DFT results

| Compound | Space group | Case | Method | Remark | ω_max(Γ) [cm^-1] |
|---|---|---|---|---|---|
| trigonal ordered Hg₀.₅Zn₀.₅S | P3m1, No. 156 | - | DFT (PBE) | without LO-TO splitting | 307 |
| tetragonal ordered In₀.₅Ga₀.₅Se | P4/mmm, No. 123 | biaxially strained by +4.5% in the (001) plane | vdW-DF-cx | without LO-TO splitting | 182 |
| monoclinic Pt₇Cu₃ | C2, No. 5 | - | PET-OMat-S (machine-learned potential) | without LO-TO splitting | 196 |
| tetragonal YScN₂ | P4/mmm, No. 123 | - | DFT (PBEsol) | without LO-TO splitting | 526 |
| orthorhombic ordered Mg₀.₂₅Zn₀.₇₅O | Amm2, No. 38 | uniaxial strain ∥ [010]: -3%, transverse dimensions constant | DFT (PBE) | without LO-TO splitting | 579 |
| In2As3Al3N8 | Pm | - | PET-OMat-S (machine-learned potential) | without LO-TO splitting | 834 |
| rhombohedral BaAl₂HfO₆ | R32, No. 155 | - | DFT (PBE) | without LO-TO splitting | 729 |
| trigonal CsAg₃O₂ | P-3m1, No. 164 | - | MACE-MPA-0 (machine-learned potential) | without LO-TO splitting | 491 |
| lead(II) chloride (PbCl₂) | - | nanosheet | DFT (PBE) | without LO-TO splitting | 177 |
| boron phosphide (BP) | - | nanosheet | r2SCAN meta-GGA | without LO-TO splitting | 978 |
| cubic MnCrTi₂ | Fm-3m, No. 225 | - | DFT-LDA | without LO-TO splitting | 280 |
| InBAsSb | R3m | - | DFT (PBE) | without LO-TO splitting | 581 |